First-principles data

hybrid DFT (HSE06) predicts that NaNi(SO4)2 (C2/m) has a calculated E_gap of 0.9 eV.
DFT (r2SCAN) predicts that HgZn3S4 (Pmn21) has an electric field gradient V_zz at Hg of -2.23 ×10²¹ V/m², a η_Q(Hg) of 0.08, an unsigned quadrupole coupling constant (QCC) of Hg of 20.9 MHz and a highest Hg NQR frequency of 10.5 MHz.
r²SCAN+rVV10 with HSE06 band edges gives Im-3m W (100) on a R3m GeTe (11-20) substrate (remark: this method failed a lab check: a barrier's change between two metals on one substrate) a barrier height Φ_Bp of 0.06 eV.
r²SCAN with HSE06 band edges predicts that Mn on the Mg site (Mn_Mg) in anti-bixbyite trimagnesium diarsenide (optimal growth conditions for forming the defect) (remark: further charges may be stable) has a defect formation energy ΔH_D,q (q = +1, E_F = E_V) of 0.24 eV and a defect formation energy ΔH_D,q (q = 0, E_F = E_V) of 0.24 eV.
DFT (r2SCAN) gives the 197Au Mössbauer spectrum of Au2ZnSb (R-3m) a quadrupolar splitting for Au of 0.40 mm/s, an electric field gradient V_zz at Au of 3.78 ×10²¹ V/m² and a η_Q(Au) of 0.00.
r²SCAN with HSE06 band edges gives Cl on O's site in SrTiO3 (P4mm) (site 1b at 0.5 0.5 0.02, in the growth that favours it most) (remark: further charges may be stable; By its imaginary polar vibration the perfect crystal would distort at 0 K, and these numbers are for the undistorted form) a formation energy with the Fermi level at midgap of 0.78 eV.
r²SCAN+SOC gives SrFeO2Br (C2/m) a MAE per unit volume of 0.12 MJ/m³ and a MCA energy of 0.071 meV per magnetic atom.
DFT (r2SCAN) predicts that LaPt2In (R-3m) has an electric field gradient V_zz at Pt of 20.7 ×10²¹ V/m² and a η_Q(Pt) of 0.00.
r²SCAN+rVV10 with HSE06 band edges gives S on N's site in alpha-TiNBr (Pmmn) (remark: further charges may be stable) a transition level ε(0/+) measured from the VBM of 1.59 eV.
DFT (r2SCAN) predicts that Li2Hg(HF2)F4 (C2/m) has a η_Q(Li) of 0.46, an electric field gradient V_zz at Hg of 13.4 ×10²¹ V/m² and a η_Q(Hg) of 0.03.
DFT (r2SCAN) predicts that AgCu4F7 (Imm2) has a root-mean-square displacement of Ag along one axis at 0 K of 0.055 Å, a root-mean-square displacement of Cu along one axis at 0 K of 0.047 Å and a root-mean-square displacement of F along one axis at 0 K of 0.070 Å.
HSE06+SOC gives holes in W2SeS3 (P-6m2) a peak relaxation-time-normalized power factor at 600 K with S at least 100 μV K⁻¹ in absolute value of 4.4 ×10¹⁰ W/(m K² s) and a peak relaxation-time-normalized power factor at 900 K with S at least 100 μV K⁻¹ in absolute value of 13 ×10¹⁰ W/(m K² s).
r²SCAN with HSE06 band edges gives Si on the vanadium site (Si_V) in Ca2BiVO6 (Cmc21) (remark: further charges may be stable) a transition level ε(-/0) measured from the VBM of 0.76 eV and a transition level ε(-/0) measured down from the CBM of 3.44 eV.
DFT (r2SCAN) predicts that the 193Ir Mössbauer spectrum of CoIrAl2 (P4/mmm) has a quadrupolar splitting for Ir of -0.29 mm/s, an electric field gradient V_zz at Ir of -1.91 ×10²¹ V/m² and a η_Q(Ir) of 0.00.
DFT (r2SCAN) predicts that ordered Ba0.5Sr1.5Mg (P4/mmm) has a net magnetization of 0.0 μB per atom.
DFT (r2SCAN) gives YMo2SbO9 (C2/c) a polaron effective mass m*_p (electron) of 6.6 m0.